Calculated properties

r²SCAN run on Pb2Sc4HfO12 (P-1) finished: mean atomic volume = 12 Å³ per atom